Computed values

monoclinic C2N3S3 (P21/c, #14) / r²SCAN+rVV10 / bulk modulus: 15 GPa
orthorhombic FeNi3P2 (Ibam, #72) / r²SCAN / bulk modulus: 204 GPa
Ti2Ni2Zn (P4/mbm) / r²SCAN / bulk modulus: 156 GPa
orthorhombic Ba2ScGeS5 (Cmc21, #36) / r²SCAN+rVV10 / bulk modulus: 47 GPa
tetragonal Y2Cu3Ga4Al (P-4m2, #115) / r²SCAN / bulk modulus: 101 GPa
hexagonal Nb2BAs (P63/mmc, #194) / r²SCAN / bulk modulus: 199 GPa
orthorhombic Mg2Zn3 (Cmce, #64) / r²SCAN / bulk modulus: 64 GPa
orthorhombic BaDy2MnO5 (Pnma, #62) / r²SCAN+U / bulk modulus: 135 GPa
orthorhombic SrCaPd2In4 (Amm2, #38) / r²SCAN / bulk modulus: 60 GPa
trigonal SrCaCu2Zn2 (P-3m1, #164) / r²SCAN / bulk modulus: 48 GPa
monoclinic Ca5Sb2 (C2/c, #15) / r²SCAN+rVV10 / bulk modulus: 30 GPa
tetragonal Ca4ScIn5 (P4/mmm, #123) / r²SCAN / bulk modulus: 43 GPa
cubic RaSnO3 (Pm-3m, #221) / r²SCAN / bulk modulus: 152 GPa
orthorhombic ZrO2 (Pnma, #62) / r²SCAN / bulk modulus: 159 GPa [experiment: bulk modulus = 332 GPa (cotunnite)]
orthorhombic Sc2CoPdGa4 (Amm2, #38) / r²SCAN / bulk modulus: 113 GPa
tetragonal Pd2CuAg (P4/mmm, #123) / r²SCAN / bulk modulus: 153 GPa